DFT results

According to HSE06 hybrid DFT, Hg_{Mg} in MgO (magnesium oxide) (Fm-3m, cubic) (charge +1, spin 1/2, about D4h symmetry, nucleus: Mg with 6 O at 1.99 to 2.12 Å, 4.28 Å from the atom with the most spin, mean of 2 alike) has a ²⁵Mg nuclear quadrupole coupling constant of -6.65 MHz, an EFG asymmetry parameter η of 0.00 and an atomic spin population (Voronoi partitioning) of -0.001 electrons.